Computed values

| formula | space group | case | theory | remark | highest Γ-point phonon frequency [cm⁻¹] |
|---|---|---|---|---|---|
| CaGa2SiN4 | I-42m | - | PBEsol | without LO-TO splitting | 822 |
| CsScGeBr6 | P312 | shear strain of +3% between the [11-20] and [0001] directions | r2SCAN | without LO-TO splitting | 253 |